Calculated properties

Task: estimate the r2SCAN result for Ba2ScPaO6 (I4/m).
Answer: average volume per atom 15.6 Å^3/atom